{"compound": "AuCs", "space_group": "Cmcm, #63", "method": "r2SCAN meta-GGA", "lattice parameter a [Å]": 5.058, "b-axis lattice constant [Å]": 12.71, "cell parameter along the c axis [Å]": 5.008, "mass per unit volume [g/cc]": 6.809, "avg. NN distance r_NN [Å]": 3.270, "experimental value": "AuCs (CsCl type, Pm-3m): density = 7.065 g/cm³"}
{"compound": "LuScSe2", "space_group": "R-3m", "method": "DFT (PBEsol)", "formation energy [eV/atom]": -1.7}